1. Ca3CdZnAs2S2 in No. 10, neutral sulfur vacancy defect (v_S), at the S-rich extreme: r2SCAN+rVV10 formation energy E_f 5.4 eV
2. La3InB in No. 221, (100) surface plane: r²SCAN surface energy γ 0.7 J/m²